MACE-MPA-0 (machine-learned potential) gives MnFePt3Ni3 in P-4m2, No. 115 (biaxially strained by +1.5% in the (001) plane) a strain energy of 5.045 meV per atom and an average in-plane normal stress (+ tensile, − compressive) of 3.924 GPa.

PET-OMat-S (machine-learned potential) predicts that MnCo7 in P4/mmm, No. 123 (biaxially strained by -2.4% in the (001) plane) has a strain energy of 8.810 meV per atom and an average in-plane normal stress (+ tensile, − compressive) of -5.361 GPa.

GGA-PBE gives YNbO4 in P2/c, No. 13 (biaxially strained by -0.75% in the (010) plane) a strain energy of 1.450 meV per atom and an average in-plane normal stress (+ tensile, − compressive) of -2.395 GPa.

PET-MAD-S 1.6 (machine-learned potential) gives Ti2NbTa2C5 in R3m, No. 160 ((0001) in-plane biaxial strain of -1.5%, no out-of-plane cell relaxation) a strain energy of 8.980 meV per atom and an average in-plane normal stress (+ tensile, − compressive) of -9.155 GPa.

SevenNet-0 (machine-learned potential) predicts that EuScMn4P4 in P2/m, No. 10 (uniaxially strained by +2.4% along [010], zero transverse strain) has a strain energy of 4.226 meV per atom and a uniaxial normal stress (compression negative) of 3.556 GPa.

DFT-LDA predicts that C in R-3m (+0.5% uniaxial strain along [11-20]) has a strain energy of 0.693 meV per atom and a uniaxial normal stress (compression negative) of 5.095 GPa.

PET-OMat-S (machine-learned potential) predicts that MnFe2Ni3 in Pmmm, No. 47 (biaxially strained by -1.2% in the (100) plane) has a strain energy of 3.307 meV per atom and an average in-plane normal stress (+ tensile, − compressive) of -3.924 GPa.

PET-OMAD-S (machine-learned potential) predicts that Ge3Si7 in Imm2 (+3% biaxial strain in the (001) plane, other dimensions held) has a strain energy of 20.19 meV per atom and an average in-plane normal stress (+ tensile, − compressive) of 4.887 GPa.